Computed values

Within GAM, Ba4SrCaN2Bi2 (Cmmm) is found to have an energy of mixing from Ba2SrNBi and Ba2CaNBi in the P4/mmm structure of -1.779 meV/atom.